Calculated properties

r²SCAN+rVV10 gives BCl3/F-terminated TiN(111), the F filling every site of the would-be next N layer (coverage 1.08 per nm², intact) (remark: an idealized termination) a Bader net charge on the adsorbed molecule or its fragments of 0.02 e and a change in surface work function due to the adsorbate of 0.00 eV.
PBEsol ΔSCF on r²SCAN+rVV10 geometries gives a Si atom (in a molecule with no bond to the surface; bonded to H, 2 O and C) of intact adsorbed SiHMe(OEt)2 on α-cristobalite SiO2(101) slab with single (Q3) silanols at a coverage of 4.9 nm⁻² (coverage 0.61 per nm²) (remark: not checked against measurements) a core-level Si 2p3/2 binding-energy shift (relative to Si bonded to H, 2 O and C in gaseous SiHMe(OEt)2) of 0.55 eV.
DFT (r2SCAN) gives an In atom (bonded to 4 O; 2.79 Å from the defect) at interstitial H (charge +1; as a hydroxyl; nearest metals Zn at 2.5 Å, Ga at 2.7 Å, In at 2.8 Å, Zn at 3.0 Å and Zn at 3.1 Å) in a-In–Ga–Zn–O with cation ratio In:Ga:Zn = 1:3:6 (remark: such values missed their lab check, which had only other elements; a learned potential made the glass) a ¹¹⁵In NQCC (C_Q) of -148 MHz and a ηQ of 0.87.
hybrid DFT (HSE06) predicts that Hf on Zr's site next to Ta on Zr's site in monoclinic ZrO2 (space group P21/c) (charge 0, spin 1/2, about C1 symmetry, nucleus: O with 1 Ta at 2.04 Å and 2 Zr at 2.05 to 2.18 Å, 2.04 Å from the atom with the most spin) has a principal component of A(¹⁷O) with the smallest absolute value of -1.69 MHz, an oxygen-17 hyperfine interaction tensor eigenvalue with the middle absolute value of 5.49 MHz, a ¹⁷O HFC principal value Aii (greatest in magnitude) of 6.08 MHz and a core spin-polarisation contribution to A_iso(¹⁷O) of 0.17 MHz.
optB88-vdW//rev-vdW-DF2 predicts that the CH3CH2OH* → CH3CHOH* + H* step on iridium(111) carrying 2.5 preadsorbed N,N'-dimethylacetamidinate (Me-amd) ligands per nm² (1.61 nm² cell, Me-amd: N,N'-dimethylacetamidinate) (remark: not checked against measurements) has a ΔEr (each adsorbed species calculated separately) of 0.07 eV.
HSE06 ΔSCF on r²SCAN+rVV10 geometries predicts that a Sb atom (in C4H12N2Sb; bonded to 2 N, and to Si of the surface) of the adsorbed product of the step Si-H* + Sb(NMe2)3 → Si-Sb(NMe2)2* + HNMe2 on silicon (100) surface in the 2×1 reconstruction with one hydrogen atom bonded to each dimer atom (coverage 0.85 per nm²) (remark: its lab check passed, but had no case like this; its calibration, in a metal, may not carry over; the product may have lower forms; less sure, as electrons probably drifted into a level that the hole pulls down) has a binding energy Eb of the antimony 3d5/2 level with respect to the vacuum level of the surface without adsorbates (calibrated to one measured line) of 533.35 eV.
LAK with a full core hole on r²SCAN geometries predicts that the mean spectrum of 8 random O atoms in a-InGaO (In:Ga = 1:5) (defect-free, quenched sample 3, 1 eV broadening, energy scale calibrated to ZnO's measured peak) (remark: not checked against measurements; a learned potential made the glass) has a maximum cross-section σ_max of the 1st of 2 O K-edge absorption peaks of 1.07 Mb and an O K-edge absorption cross section at the 2nd of 2 peaks of 0.79 Mb.
r²SCAN+rVV10 gives the band of the antisymmetric Hf-Cl stretch of Cl bonded to Hf (mixed with the motion of the slab's own bonds; 2 modes per cell) at the reacting site after the step O-H* + HfCl4 → O-HfCl3* + HCl on Si0.5Ge0.5(100) with each dimer bearing OH at its Si end and H at its Ge end, on alternating sides from dimer to dimer along the row (1.2 nm² cell) (remark: not checked against measurements; one random arrangement of the alloy; the product may have lower forms; less sure, as it couples to atoms that were held) an IR intensity per cell with the field normal to the surface of 23 km/mol.
r²SCAN+rVV10//rev-vdW-DF2 predicts that N2O* dissociation to N2* + O* on C6H6/Mo(110) with 1.7 C6H6 species/nm² (1.75 nm² cell) (remark: not checked against measurements; an adsorbed state may be short-lived; it may split as it lands) has a ΔEr (each adsorbed species calculated separately) of -3.45 eV.
r²SCAN + Boltzmann transport with a constant mean free path predicts that Ta2NiSe7 (space group C2/m) (r2SCAN structure, axes b < a < c) (remark: this method missed its lab check; without dispersion, so weakly bound layers or chains may lie too far apart; so anisotropic that a polycrystal's value can lie far from the mean) has an ordinary Hall effect (OHE) coefficient averaged over orientations at 295 K (weak field, negative for electrons) of 40.6 ×10⁻¹⁰ m³/C.
DFT (LDA) gives cubic rocksalt (B1) GaN with zinc and germanium substituting 12.5% and 12.5% of the cations, respectively (stress-free, one quasi-random Ga36Zn6Ge6N48 cell) (remark: not checked against measurements) an a-axis lattice constant of 4.190 Å.
r²SCAN molecular dynamics predicts that one impact of a neutral 5 eV O atom on rearranged form of bare β-Si3N4(0001) (incident along the normal, aimed at a point 0.1 Å from the highest Si atom, on a line that passes 0.10 Å from Si 0.6 Å below the top and 1.66 Å from N at the top, slab at 0 K, depths below the host's highest atom, negative above it) (remark: one trajectory, not a mean) has a distance from the impinging particle to its closest neighbor after 1.1 fs of simulation time of 3.27 Å, a distance from the impinging particle to its closest neighbor after 9.1 fs of simulation time of 2.74 Å, a distance from the impinging particle to its closest neighbor after 16.9 fs of simulation time of 2.14 Å, a distance from the impinging particle to its closest neighbor after 24.5 fs of simulation time of 1.46 Å, a distance from the impinging particle to its closest neighbor after 28.3 fs of simulation time of 1.28 Å and a distance from the impinging particle to its closest neighbor after 40.3 fs of simulation time of 1.93 Å.